crystal  space group  theory  magnetization M [μB/atom]
Cu1 Na1 Pa1 S3  Cmcm  r²SCAN  0.00
Ca2 Mn1 Si2  C2/m  r²SCAN  0.00
Co5 Mo2 Rh1  Amm2  r²SCAN  0.00
Au12 Mg3 Ti1  P4/mmm  r²SCAN  0.00
Cr3 Ir7  C2/m  r²SCAN  0.00
Tl3Ce2YS6  C2/m  r2SCAN+rVV10  0.17
Cr1 O12 Sb1 Se4  P2<sub>1</sub>/c  r2SCAN+U  0.00
Te8 Ti1 V3  R-3m  r2SCAN+rVV10  0.35
perovskite CaTcO<sub>3</sub>  -  r²SCAN  0.00
Fe1 Ni1 Pd4  Cmmm  r²SCAN  0.92
Br1 I2 Ru1  Ama2  r2SCAN+rVV10  0.25
Rb2 Se5 V1  C2  r2SCAN+rVV10  0.00
Cs2 F1 I5 Pa1  I4mm  r2SCAN+rVV10  0.00
geigerite Mn<sub>5</sub>(HAsO<sub>4</sub>)<sub>2</sub>(AsO<sub>4</sub>)<sub>2</sub>·10H<sub>2</sub>O  -  r2SCAN+U  0.09
Fe2 Si1 Ta1  Cmcm  r²SCAN  0.00
V5NiPt4  P4/mmm  r²SCAN  0.04
Br6 Cr1 Sn1 Tl1  P312  r2SCAN+U+rVV10  0.00
Co1 Ir1 Ti2 Y1  I4mm  r²SCAN  0.00
Rb2BaAcF8  I-4m2  r²SCAN  0.08
jarosite-type RbFe<sub>3</sub>(SeO<sub>4</sub>)<sub>2</sub>(OH)<sub>6</sub>  -  r2SCAN+U  0.19
Cr1 Fe1 Mo1  Imma  r²SCAN  0.00
CuPO4  Pnma  r²SCAN  0.00
CaNp4O12  C2/m  r²SCAN  0.00
C1 Cr1 Na2 O7 P1  P2<sub>1</sub>/m  r2SCAN+U  0.00
F4 Fe1 Na1  P2<sub>1</sub>/c  r2SCAN+U  0.00
LiFe(SO4)(OH)  P21/c  r2SCAN+U  0.00
Fe1 Nb1 Ti4  C2/m  r²SCAN  0.12
Mn1 Ni12 Zn3  P4/mmm  r²SCAN  0.57
Cu3 O6 Se1  Cmcm  r2SCAN+U  0.00
Cl5 K1 Pu1  C2/c  r2SCAN+rVV10  0.57
Cu1 Mn2 S4  Fd-3m  r²SCAN  1.00
Cl8 Fe2 Tl1  C2/m  r2SCAN+U+rVV10  0.00